Calculated properties

Task: estimate the rev-vdW-DF2 result for the splitting of surface-bound CH3CH into surface-bound CH3C and one hydrogen adatom on the molybdenum/silicon-terminated (110) face of tetragonal MoSi2 (remark: this method missed its lab check).
Answer: activation barrier from the adsorbed reactant 0.13 eV

Task: estimate the HSE06 on r2SCAN geometries result for an O atom (neighbours Ga at 1.93 Å (which has 5 O), Zn at 1.95 Å (4 O), In at 2.13 Å (6 O), Zn at 2.27 Å (5 O); 2.52 Å from the defect) at interstitial H (charge 0; as H on metal; nearest metals Zn at 1.8 Å, Ga at 2.5 Å, Ga at 2.6 Å, Ga at 2.8 Å and Zn at 2.9 Å) in amorphous InGaZnO4 (remark: a learned potential made the glass; the structure isn't a minimum in HSE06; this form is never the stable one in HSE06).
Answer: net s spin on the atom (in its PAW sphere) 0.004 electrons and net p spin on the atom (in its PAW sphere) 0.067 electrons

Task: estimate the r2SCAN+rVV10 result for GeH4 adsorbed on 4H-SiC(0001), with one OH on each top Si atom (coverage 1.02 per nm², intact) (remark: an idealized termination).
Answer: deformation energy of the surface 0.00 eV, deformation energy of the adsorbate 0.00 eV, interaction energy of the deformed adsorbate and surface -0.20 eV, nonlocal dispersion term of the adsorption energy -0.13 eV, zero-point energy change on adsorption 0.03 eV and highest harmonic wavenumber of the adsorbate 2172 cm-1

Task: estimate the RPBE ΔSCF on r2SCAN+rVV10 geometries result for a surface O atom (bonded to 3 Ti, and to B of the adsorbate; 0.2 Å above the adsorbate-free surface's top heavy atom) beside intact adsorbed BCl3 on TiN(111) covered by 2/3 ML O + 1/3 ML OH, both on the N sites that continue the bulk lattice (surface coverage 1.08 nm⁻²) (remark: its lab check passed, but had no case like this; an idealized termination).
Answer: core-level O 1s binding energy (from the Fermi level, calibrated to one measured line) 531.57 eV